HSE06@PBE gives LaSi2TaO8 in I-4m2 a theoretical widest gap in the density of states around EF of 4.899 eV and a theoretical occupied-unoccupied gap of 4.899 eV.